Calculated properties

crystal & symmetry & functional & γ (r2SCAN) [mJ/(mol K²)] \\
\hline
SrCa3Al4Si4 & P-6m2 & r2SCAN with the coupling to phonons & 18.18 \\
Zr5NbN6 & C2/m & r2SCAN with the coupling to phonons & 21.15 \\